Simulation summary

We ran r2SCAN on an Ir₃OTa₅(0001) slab in P6₃/mcm and found that its E_surf is 2.49 J/m². When an AgGeInSe₄(114) slab in I4̄ is calculated with r²SCAN+rVV10, the E_surf is 0.62 J/m². When an Al₃GaSb₈Te₁₀Zn₁₂(011) slab in P1 is calculated with r²SCAN+rVV10 (remark: may be polar), the E_surf is 0.54 J/m². We ran r2SCAN on the (102) surface of Sc2Ni2GeTe in I-42d (no spin) and found that its E_surf is 1.54 J/m². When a Be₂ClP(112) slab in I4̄2d is calculated with r2SCAN, the E_surf is 0.53 J/m². When a BaNbO₆PbTi(210) slab in F4̄3m is calculated with r2SCAN, the E_surf is 1.10 J/m². We ran r2SCAN on an Ag₃Au₄Pd₅(001) slab in Pmm2 and found that its E_surf is 1.35 J/m². We ran r2SCAN on a SSc₂Se(101̄2) slab in P6₃/mmc and found that its E_surf is 1.08 J/m². We ran r²SCAN+rVV10 on a SbSe₃Si(011) slab in P2₁/c and found that its E_surf is 0.32 J/m². We ran r2SCAN on a Ca₃Mg₆Si₅(112̄0) slab in P6₃/m (remark: may be polar) and found that its E_surf is 0.99 J/m². When a KLaSe₅Sn₃(101̄4) slab in R3m is calculated with r2SCAN, the E_surf is 0.38 J/m². We ran r2SCAN on a Ge₅Te₆(010) slab in Cc and found that its E_surf is 0.20 J/m².